Calculated properties

Q: What does transition-state theory on rev-vdW-DF2//r2SCAN+rVV10 give for the reaction APTES → SiC9H23NO3(H)* (in which the surface's O-H bond parts, with what it took from the surface in brackets; APTES = (3-aminopropyl)triethoxysilane) on non-crystalline SiO2 with 4.1 surface OH groups per square nanometer (supercell area 1.45 nm², p_gas = 10 Pa) (remark: this method missed its lab check on sticking probabilities; no saddle was found; one patch of a glass that a learned potential made; the slab has a lower form)?
A: The log10 of the forward rate per site in s⁻¹, ignoring the reverse reaction (250 °C) is 4.2.

Q: What does transition-state theory on r2SCAN+rVV10 give for the reaction MoO2Cl2 → MoO2Cl* + Cl* at a full inhibitor layer of CF3COOH (bound by CF3COOH → C2OF3* + O* + ½ H2; 3.9 per nm²), less one molecule per cell, on bare Mo(110) surface (supercell area 1.54 nm², p_gas = 10 Pa) (remark: not checked against measurements; no saddle was found; the products lie above the transition state; with estimated vibrations)?
A: The log10 of the forward rate per site in s⁻¹, ignoring the reverse reaction (400 °C) is 4.2.

Q: What does transition-state theory on r2SCAN+rVV10 give for the reaction CF3COOH → O2CCF3* + H* (with the H going to the surface's N) on TiN (100), bare (supercell area 1.16 nm², p_gas = 10 Pa) (remark: this method missed its lab check on sticking probabilities; no saddle was found)?
A: The log10 of the forward rate per site in s⁻¹, ignoring the reverse reaction (250 °C) is 4.3.